Simulation summary

We ran revPBE on Hf2Sn2S3TeSe4 in #6 (remark: doubtful: it includes the strain energy of another functional's geometry) and found that its E_form is -0.8 eV atom⁻¹. When InGaAl2Sb4 in #8 is calculated with LDA (remark: doubtful: it includes the strain energy of another functional's geometry), the E_form is -0.1 eV atom⁻¹. We ran r2SCAN on ZrSiC2 in #156 (remark: doubtful: it includes the strain energy of another functional's geometry) and found that its E_form is -0.2 eV atom⁻¹. When LaYC2I2 in Cm is calculated with PBE+D3(BJ), the E_form is -1.1 eV atom⁻¹. When LaAu in #63 is calculated with vdW-DF, the E_form is -0.9 eV atom⁻¹. We ran PBE on ZnCdSSe in I212121 and found that its E_form is -0.7 eV atom⁻¹. We ran SCAN on SiGe5 in #4 and found that its E_form is 0.2 eV atom⁻¹. When Cs2SnI6 double perovskite is calculated with PBE, the E_form is -1.1 eV atom⁻¹. When an isolated sheet of Ga6Te2SeS3 is calculated with rSCAN (remark: doubtful: it includes the strain energy of another functional's geometry), the E_form is -0.6 eV atom⁻¹. When an isolated sheet of NbW3S4Se4 is calculated with SevenNet-l3i5 (machine-learned potential), the E_form is -0.7 eV atom⁻¹. When 6H-CdI2 in #164 is calculated with PET-OMat-S+D3(BJ) (machine-learned potential), the E_form is -0.9 eV atom⁻¹. In experiments on CdI2 (phase not stated), the formation enthalpy is -48 kcal/mol, or -0.694 eV/atom (298 K). We ran PBEsol on Hf2ScN3 in #71 and found that its E_form is -2.1 eV atom⁻¹.